{"compound": "MgSc2B6(10-10) surface", "space_group": "P6/mmm, #191", "system": "18.6 Å thick layer", "method": "hybrid DFT (HSE06)", "computed electronic band gap [eV]": 0.00}
{"compound": "Ti3TaCu2", "space_group": "P4/mmm", "method": "DFT (LDA)", "computed electronic band gap [eV]": 0.00}
{"compound": "GaAl3As2Sb2(11-20) surface", "space_group": "P3m1, #156", "system": "6.3 Å thick layer", "method": "hybrid DFT (HSE06)", "computed electronic band gap [eV]": 1.19}
{"compound": "LiTlHgTe2", "space_group": "C2/m, #12", "method": "N12", "computed electronic band gap [eV]": 0.72}
{"compound": "SrSnSe2", "space_group": "Cm, #8", "method": "GLLB-SC", "computed electronic band gap [eV]": 0.87}
{"compound": "LaAu4", "space_group": "I4/mmm", "system": "(001) surface, 7.2 Å film", "method": "HISS", "computed electronic band gap [eV]": 0.00}
{"compound": "beta-Nb2C", "space_group": "P-31m", "method": "DFT-PBEsol", "computed electronic band gap [eV]": 0.00, "measured": "NbC0.5 (alloy, orthorhombic): band gap = 0 eV (a metal, no gap)"}
{"compound": "Sr2ZnPAs", "space_group": "P21/m", "method": "HISS", "computed electronic band gap [eV]": 1.47}
{"compound": "Sc3Pt2In", "space_group": "P4/mmm", "system": "(101) surface, 6.3 Å film", "method": "HISS", "computed electronic band gap [eV]": 0.00}
{"compound": "YSiO", "space_group": "R-3m", "system": "(11-20) surface, 7.5 Å film", "method": "HISS", "computed electronic band gap [eV]": 0.30}
{"compound": "CoIn2(101) surface", "space_group": "I4/mcm, #140", "system": "4.2 Å thick layer", "method": "PBEsol+DMFT", "computed electronic band gap [eV]": 0.00}
{"compound": "Sc8RuPtPd4Zn2", "space_group": "C2/m", "method": "hybrid DFT (HSE06)", "computed electronic band gap [eV]": 0.00}